Calculated properties

| Formula | Case | Theory | Remark | Result |
|---|---|---|---|---|
| Mo(110)-(2×1)-O (θ = 1/2, 3-fold hollow sites) | C atom (bonded to 3 H and C) of intact adsorbed EtSH, coverage 0.89 per nm² | r2SCAN ΔSCF on r2SCAN+rVV10 geometries | not checked against measurements; at best metastable, as a reacted form is lower | initial-state part of the C 1s shift (relative to C bonded to 3 H and C in gaseous EtSH, after adding the adsorbate-free surface's work function) 1.33 eV |
| clean Ru(0001) surface | C atom (bonded to 3 H and Hf; one of 2 alike) of intact adsorbed HfCp2Me2, coverage 0.99 per nm² | r2SCAN ΔSCF on r2SCAN+rVV10 geometries | not checked against measurements; at best metastable, as a reacted form is lower | initial-state part of the C 1s shift (relative to C bonded to 3 H and Hf in gaseous HfCp2Me2, after adding the adsorbate-free surface's work function) 1.54 eV |
| amorphous Al2O3 with 7.2 OH per nm² | C atom (bonded to 2 O and C) of intact adsorbed EtCOOH, coverage 0.90 per nm² | r2SCAN ΔSCF on r2SCAN+rVV10 geometries | not checked against measurements; one small patch, and a learned potential made the glass; the surface is metastable, as it has a lower form | initial-state part of the C 1s shift (relative to C bonded to 2 O and C in gaseous EtCOOH) 1.24 eV |
| clean Ir(111) surface | C atom (bonded to 3 H and Pt; C-Pt 2.05 Å) of intact adsorbed Pt(MeCp)Me3, coverage 0.98 per nm² | r2SCAN ΔSCF on r2SCAN+rVV10 geometries | not checked against measurements | initial-state part of the C 1s shift (relative to C bonded to 3 H and Pt in gaseous Pt(MeCp)Me3, after adding the adsorbate-free surface's work function) 2.21 eV |
| bare TiN(100) | C atom (bonded to 3 H and Si; one of 3 alike) of intact adsorbed SiMe3(OMe), coverage 0.86 per nm² | r2SCAN ΔSCF on r2SCAN+rVV10 geometries | not checked against measurements | initial-state part of the C 1s shift (relative to C bonded to 3 H and Si in gaseous SiMe3(OMe), after adding the adsorbate-free surface's work function) 0.76 eV |
| clean monoclinic HfO2(001) surface | C atom (in C2H3O; bonded to O and C, and to O of the surface) of reacted acetic acid (split into C2H3O (on Hf and O) and OH (on Hf)), coverage 0.95 per nm² | r2SCAN ΔSCF on r2SCAN+rVV10 geometries | not checked against measurements; the surface is metastable, as it has a lower form; other products may be lower | initial-state part of the C 1s shift (relative to C bonded to 2 O and C in gaseous AcOH) 1.72 eV |